{"compound": "interstitially incorporated Pb in amorphous Si3N4", "system": "charge state q = +1, lowest-energy site per supercell, averaged over supercells", "method": "DFT-r2SCAN", "remark": "this method missed its lab check; a learned potential made the glass; charge or spin leaves the guest in some cells; the guest binds to a flaw of the glass in some cells", "distance from Pb to its nearest atom [Å]": 2.42}